Q: What does r2SCAN+rVV10 give for OH-terminated β-Ga₂O₃(010) (5.8 terminal and 5.8 bridging groups per nm²) with 1.5 HF adsorbed per nm² (in-plane supercell area: 1.37 nm2)?
A: The average Bader charge, before surface modification, on surface O atoms that receive 1 added H is -1.26 e and the mean net atomic charge (Bader) after modification, surface O with 1 added H neighbors is -1.21 e.

Q: What does r2SCAN+rVV10 give for initially bare GaN(10-10), after adsorbing 1.0 HF per nm² (0.99 nm² cell)?
A: The average Bader charge, before surface modification, on surface Ga atoms that receive 1 added F is 1.55 e, the mean net atomic charge (Bader) after modification, surface Ga with 1 added F neighbors is 1.81 e, the average initial length of the Ga–N back bonds left unbroken by the modification, for surface Ga atoms that bond to 1 added F is 1.867 Å and the mean Ga–N back-bond length after modification, intact back bonds of surface Ga bonded to 1 added F is 1.938 Å.

Task: estimate the r2SCAN+rVV10 result for Cl-covered Ru(0001) at a coverage of 11.9 Cl atoms/nm², starting from the clean surface (in-plane supercell area: 0.76 nm2).
Answer: average Bader charge, before surface modification, on surface Ru atoms that receive 2 added Cl -0.06 e, mean net atomic charge (Bader) after modification, surface Ru with 2 added Cl neighbors 0.29 e, dbb(Ru–Ru), mean over intact back bonds, before modification, surface Ru bonded to 2 added Cl 2.656 Å and mean d(Ru–Ru) of intact back bonds, post-modification, surface Ru with 2 added Cl 2.657 Å

Task: estimate the r2SCAN+rVV10 result for initially bare amorphous Al2O3, after adsorbing 7.2 HCl per nm² (1.11 nm² cell) (remark: a rebuilt layer, which a real surface needn't reach; one patch of a glass that a learned potential made).
Answer: mean Bader charge before the modification, lifted surface O bonded to 1 H of the added atoms -1.69 e, mean Bader charge after the modification, lifted surface O bonded to 1 H of the added atoms -1.52 e, average pre-modification O–Al bond distance over the unbroken backbonds of lifted surface O coordinated to 1 added H 1.685 Å and mean d(O–Al) of intact back bonds after modification (lifted surface O bearing 1 added H) 1.841 Å

Q: What does r2SCAN+rVV10 give for Cl-covered Mo(110) at a coverage of 14.3 Cl atoms/nm², starting from the clean surface (in-plane supercell area: 0.84 nm2) (remark: a rebuilt layer, which a real surface needn't reach)?
A: The average Bader charge, before surface modification, on surface Mo atoms that receive 2 added Cl is -0.07 e, the mean net atomic charge (Bader) after modification, surface Mo with 2 added Cl neighbors is 0.37 e, the dbb(Mo–Mo), mean over intact back bonds, before modification, surface Mo bonded to 2 added Cl is 2.694 Å and the mean d(Mo–Mo) of intact back bonds, post-modification, surface Mo with 2 added Cl is 2.727 Å.

Q: What does r2SCAN+rVV10 give for the HF-exposed hydroxylated wurtzite ZnO(0001) surface (initially 5.6 bridging OH per nm², 0.9 HF per nm² adsorbed) (in-plane supercell area: 1.08 nm2) (remark: a rebuilt layer, which a real surface needn't reach; the polar slab has an unscreened field)?
A: The average Bader charge, before surface modification, on surface O atoms that receive 1 added H is -1.25 e, the mean net atomic charge (Bader) after modification, surface O with 1 added H neighbors is -1.27 e, the average initial length of the O–Zn back bonds left unbroken by the modification, for surface O atoms that bond to 1 added H is 2.089 Å and the mean O–Zn back-bond length after modification, intact back bonds of surface O bonded to 1 added H is 2.019 Å.

Task: estimate the r2SCAN+rVV10 result for the clean RuAl(110) surface after uptake of 8.0 F atoms/nm² (in-plane supercell area: 1.00 nm2) (remark: a rebuilt layer, which a real surface needn't reach; r2SCAN+rVV10's magnetism here may be an artefact).
Answer: mean Bader charge before the modification, lifted surface Al bonded to 3 F of the added atoms 1.72 e, mean Bader charge after the modification, lifted surface Al bonded to 3 F of the added atoms 2.18 e, average pre-modification Al–Ru bond distance over the unbroken backbonds of lifted surface Al coordinated to 3 added F 2.578 Å and mean d(Al–Ru) of intact back bonds after modification (lifted surface Al bearing 3 added F) 2.740 Å

Q: What does r2SCAN+rVV10 give for initially bare amorphous HfO2, after adsorbing 2.5 HF per nm² (1.20 nm² cell) (remark: a rebuilt layer, which a real surface needn't reach; one patch of a glass that a learned potential made)?
A: The average Bader charge, before surface modification, on surface Hf atoms that receive 1 added F is 2.66 e, the mean net atomic charge (Bader) after modification, surface Hf with 1 added F neighbors is 2.74 e, the average initial length of the Hf–O back bonds left unbroken by the modification, for surface Hf atoms that bond to 1 added F is 2.061 Å and the mean Hf–O back-bond length after modification, intact back bonds of surface Hf bonded to 1 added F is 2.149 Å.

Task: estimate the r2SCAN+rVV10 result for initially bare Si0.5Ge0.5(100), with buckled dimers (p(2×2)), after adsorbing 3.3 HF per nm² (1.23 nm² cell) (remark: one random arrangement of the alloy).
Answer: average Bader charge, before surface modification, on surface Ge atoms that receive 1 added H 0.03 e, mean net atomic charge (Bader) after modification, surface Ge with 1 added H neighbors 0.15 e, mean length of the intact back bonds to Ge, Si before the modification (surface Ge bonded to 1 H of the added atoms) 2.488 Å and mean length of the intact back bonds to Ge, Si after the modification (surface Ge bonded to 1 H of the added atoms) 2.431 Å

Task: estimate the r2SCAN+rVV10 result for 4H-SiC(0001), with one H on each top Si atom, after replacing 3.1 H per nm² by F (in-plane supercell area: 0.98 nm2) (remark: on the hexagonally stacked one of this polytype's two terraces).
Answer: average Bader charge, before surface modification, on surface Si atoms that receive 1 added F 2.87 e, mean net atomic charge (Bader) after modification, surface Si with 1 added F neighbors 3.05 e, average initial length of the Si–C back bonds left unbroken by the modification, for surface Si atoms that bond to 1 added F 1.879 Å and mean Si–C back-bond length after modification, intact back bonds of surface Si bonded to 1 added F 1.865 Å

Task: estimate the r2SCAN+rVV10 result for bare TaN(100) in the cubic structure following fluorine adsorption, 20.8 × 10¹⁴ cm⁻² F added (in-plane supercell area: 0.77 nm2) (remark: a rebuilt layer, which a real surface needn't reach; r2SCAN+rVV10's magnetism here may be an artefact; the slab may be too thin; the starting surface has a lower form).
Answer: average Bader charge, before surface modification, on surface Ta atoms that receive 1 added F 1.94 e, mean net atomic charge (Bader) after modification, surface Ta with 1 added F neighbors 2.19 e, average initial length of the Ta–N back bonds left unbroken by the modification, for surface Ta atoms that bond to 1 added F 2.191 Å and mean Ta–N back-bond length after modification, intact back bonds of surface Ta bonded to 1 added F 2.193 Å

Q: What does r2SCAN+rVV10 give for HF/InP(110) (0.7 molecules nm⁻² adsorbed on the clean surface) (in-plane supercell area: 1.47 nm2)?
A: The average Bader charge, before surface modification, on surface P atoms that receive 1 added H is -0.82 e, the mean net atomic charge (Bader) after modification, surface P with 1 added H neighbors is -0.15 e, the average initial length of the P–In back bonds left unbroken by the modification, for surface P atoms that bond to 1 added H is 2.528 Å and the mean P–In back-bond length after modification, intact back bonds of surface P bonded to 1 added H is 2.581 Å.

Task: estimate the r2SCAN+rVV10 result for originally adsorbate-free NiSi(010) (space group setting Pnma, shortest cell edge b) after an uptake of 0.9 I atoms/nm² (in-plane supercell area: 1.13 nm2) (remark: the starting surface has a lower form).
Answer: average Bader charge, before surface modification, on surface Si atoms that receive 1 added I 0.27 e, mean net atomic charge (Bader) after modification, surface Si with 1 added I neighbors 0.59 e, average length of intact back bonds to Ni and Si before modification, for surface Si that bonds to 1 added I 2.349 Å and modified-surface average length of uncleaved back bonds to nickel and silicon, for surface silicon bound to 1 of the introduced iodine atoms 2.391 Å

Q: What does r2SCAN+rVV10 give for bare 2×1-reconstructed diamond(100), dimers symmetric, following hydrogen adsorption to 23.7 × 10¹⁴ cm⁻² (in-plane supercell area: 1.01 nm2) (remark: a rebuilt layer, which a real surface needn't reach; r2SCAN+rVV10's magnetism here may be an artefact)?
A: The average Bader charge, before surface modification, on surface C atoms that receive 1 added H is -0.02 e, the mean net atomic charge (Bader) after modification, surface C with 1 added H neighbors is 0.02 e, the dbb(C–C), mean over intact back bonds, before modification, surface C bonded to 1 added H is 1.491 Å and the mean d(C–C) of intact back bonds, post-modification, surface C with 1 added H is 1.547 Å.

Task: estimate the r2SCAN+rVV10 result for HF/GaAs(110) (2.2 molecules nm⁻² adsorbed on the clean surface) (in-plane supercell area: 1.35 nm2).
Answer: average Bader charge, before surface modification, on surface As atoms that receive 1 added H -0.63 e, mean net atomic charge (Bader) after modification, surface As with 1 added H neighbors -0.31 e, average initial length of the As–Ga back bonds left unbroken by the modification, for surface As atoms that bond to 1 added H 2.435 Å and mean As–Ga back-bond length after modification, intact back bonds of surface As bonded to 1 added H 2.461 Å

Q: What does r2SCAN+rVV10 give for hydroxylated rutile SnO2(110), with 4.7 terminal OH and 4.7 bridging OH per nm², after adsorbing 3.1 HCl per nm² (in-plane supercell area: 1.29 nm2) (remark: sensitive to the slab's thickness)?
A: The average Bader charge, before surface modification, on surface Sn atoms that receive 1 added Cl is 2.60 e, the mean net atomic charge (Bader) after modification, surface Sn with 1 added Cl neighbors is 2.54 e, the average initial length of the Sn–O back bonds left unbroken by the modification, for surface Sn atoms that bond to 1 added Cl is 2.078 Å and the mean Sn–O back-bond length after modification, intact back bonds of surface Sn bonded to 1 added Cl is 2.074 Å.

Task: estimate the r2SCAN+rVV10 result for the originally bare (010) face of alpha-MoO₃ with 0.8 oxygen atoms removed per square nanometer and 2 F put in place of each (in-plane supercell area: 1.29 nm2) (remark: the slab may be too thin).
Answer: average Bader charge, before surface modification, on surface Mo atoms that receive 1 added F 2.80 e, mean net atomic charge (Bader) after modification, surface Mo with 1 added F neighbors 2.81 e, average initial length of the Mo–O back bonds left unbroken by the modification, for surface Mo atoms that bond to 1 added F 1.954 Å and mean Mo–O back-bond length after modification, intact back bonds of surface Mo bonded to 1 added F 1.948 Å

Task: estimate the r2SCAN+rVV10 result for bare buckled-dimer Ge(100), p(2×2) cell, following oxygen adsorption to 3.1 × 10¹⁴ cm⁻² (in-plane supercell area: 1.28 nm2) (remark: a rebuilt layer, which a real surface needn't reach).
Answer: mean Bader charge before the modification, lifted surface Ge bonded to 3 O of the added atoms 0.03 e and mean Bader charge after the modification, lifted surface Ge bonded to 3 O of the added atoms 1.33 e

Q: What does r2SCAN+rVV10 give for a rearranged form of bare C54-TiSi2(001), after adsorbing 11.5 Cl per nm² (in-plane supercell area: 1.57 nm2) (remark: a rebuilt layer, which a real surface needn't reach)?
A: The average Bader charge, before surface modification, on surface Ti atoms that receive 1 added Cl is 1.26 e, the mean net atomic charge (Bader) after modification, surface Ti with 1 added Cl neighbors is 1.36 e, the average initial length of the Ti–Si back bonds left unbroken by the modification, for surface Ti atoms that bond to 1 added Cl is 2.653 Å and the mean Ti–Si back-bond length after modification, intact back bonds of surface Ti bonded to 1 added Cl is 2.687 Å.

Q: What does r2SCAN+rVV10 give for initially bare Ag(100), after adsorbing 12.0 Cl per nm² (1.33 nm² cell) (remark: a rebuilt layer, which a real surface needn't reach)?
A: The average Bader charge, before surface modification, on surface Ag atoms that receive 1 added Cl is 0.02 e, the mean net atomic charge (Bader) after modification, surface Ag with 1 added Cl neighbors is 0.11 e, the dbb(Ag–Ag), mean over intact back bonds, before modification, surface Ag bonded to 1 added Cl is 2.878 Å and the mean d(Ag–Ag) of intact back bonds, post-modification, surface Ag with 1 added Cl is 2.889 Å.

Q: What does r2SCAN+rVV10 give for restructured a-Si₃N₄ with NH₂ and NH groups after adsorption of 1.7 HCl molecules per nm² (in-plane supercell area: 1.16 nm2) (remark: a rebuilt layer, which a real surface needn't reach; one patch of a glass that a learned potential made)?
A: The average Bader charge, before surface modification, on surface Si atoms that receive 1 added Cl is 3.21 e, the mean net atomic charge (Bader) after modification, surface Si with 1 added Cl neighbors is 3.18 e, the average initial length of the Si–N back bonds left unbroken by the modification, for surface Si atoms that bond to 1 added Cl is 1.705 Å and the mean Si–N back-bond length after modification, intact back bonds of surface Si bonded to 1 added Cl is 1.710 Å.

Q: What does r2SCAN+rVV10 give for F-covered Ir(111) at a coverage of 23.6 F atoms/nm², starting from the clean surface (in-plane supercell area: 0.76 nm2) (remark: a rebuilt layer, which a real surface needn't reach)?
A: The average Bader charge, before surface modification, on surface Ir atoms that receive 1 added F is -0.07 e, the mean net atomic charge (Bader) after modification, surface Ir with 1 added F neighbors is 0.41 e, the dbb(Ir–Ir), mean over intact back bonds, before modification, surface Ir bonded to 1 added F is 2.697 Å and the mean d(Ir–Ir) of intact back bonds, post-modification, surface Ir with 1 added F is 2.688 Å.

Task: estimate the r2SCAN+rVV10 result for S-covered Ni(111) at a coverage of 9.6 S atoms/nm², starting from the clean surface (in-plane supercell area: 0.62 nm2) (remark: a rebuilt layer, which a real surface needn't reach; its electronic state is in doubt).
Answer: mean Bader charge before the modification, lifted surface Ni bonded to 3 S of the added atoms -0.04 e, mean Bader charge after the modification, lifted surface Ni bonded to 3 S of the added atoms 0.43 e, Ni–Ni distance prior to modification, averaged over the intact back bonds of a lifted surface Ni that ends up bound to 3 added S 2.450 Å and ⟨d_Ni–Ni⟩ of intact back bonds on the modified surface (lifted surface Ni bearing 3 added S) 2.546 Å

Task: estimate the r2SCAN+rVV10 result for Cl-covered Cu(111) at a coverage of 4.6 Cl atoms/nm², starting from the clean surface (in-plane supercell area: 0.66 nm2).
Answer: average Bader charge, before surface modification, on surface Cu atoms that receive 1 added Cl -0.03 e, mean net atomic charge (Bader) after modification, surface Cu with 1 added Cl neighbors 0.15 e, dbb(Cu–Cu), mean over intact back bonds, before modification, surface Cu bonded to 1 added Cl 2.513 Å and mean d(Cu–Cu) of intact back bonds, post-modification, surface Cu with 1 added Cl 2.520 Å